First-principles data

BiGeTe<sub>3</sub> [R-3, no. 148] | HSE06 | size of the HSE06 energy gap shift on stretching by 1% in the plane 86.2 meV